Computed values

A surface W atom (bonded to 10 W, and to Cl of the adsorbate; level with the adsorbate-free surface's top heavy atom; one of 2 alike) beside reacted SiCl2 (split into ClSi (on W) and Cl (on W)) on bare W(110) slab (areal coverage of 0.88 per square nanometer) was studied in r2SCAN+rVV10 (remark: other products may be lower), where its smallest bonded W–W distance equals 2.66 angstrom, its largest bond length d(W–W) equals 3.20 angstrom and its length of the W-Cl bond to the adsorbed species equals 2.48 angstrom.